Computed values

- Sr2AgAuPSb (Cm): HSE12s E_mix (ref. Sr2Ag2PSb and Sr2Au2PSb, both P-6m2) 3.833 meV atom⁻¹